According to transition-state theory on optB88-vdW//r2SCAN+rVV10 (no better than guessing on published processes), the initial uptake of (tert-butylimido)tris(dimethylamido)tantalum after the inhibitor aniline (100 Pa; a layer with a one-molecule gap in each cell wherever it stays) on bare W(110) surface versus an amorphous Si3N4 surface with 4.3 NH2 per nm² and 4.3 NH per nm² (precursor supplied at 10 Pa) (remark: r2SCAN+rVV10 missed its lab check on sticking probabilities; first steps on ideal surfaces, not a film's selectivity; one patch of a glass that a learned potential made; the slab has a lower form; this approach missed its lab check on selectivity; uptake on W(110) may be too high) has a base-10 logarithm of the uptake rate on W(110) relative to Si3N4 at 150 °C of 0.0.